Crystal; Symmetry; Functional; Remark; Energy of the lowest plasmon for the best-conducting or the mean polarisation [eV]
RaNbO3; P63/mmc; r2SCAN, for the best-conducting or the mean polarisation; above a zero of ε1 at 0.71 eV that is too damped to count; 1.84